First-principles data

compound	symmetry	functional	calculated band gap [eV]
Hf3BN2	Immm	WC	0.0
LaPdCuGa	No. 160	HISS+SOC	0.0